crystal & theory & remark & result \\
\hline
Ti on W's site in free-standing monolayer WS2 (2H) under 2% biaxial compression & hybrid DFT (HSE06) & not checked against measurements & formation energy of the neutral defect relative to bulk hcp Ti and bulk bcc W 0.00 eV \\
F on Te's site in free-standing monolayer GaTe & r2SCAN+rVV10 & a lower bound, as the guest's own compounds aren't counted; not checked against measurements & neutral-state formation energy, Ga-rich, relative to F2 gas for F -2.10 eV; neutral-state formation energy, Te-rich, relative to F2 gas for F -1.38 eV \\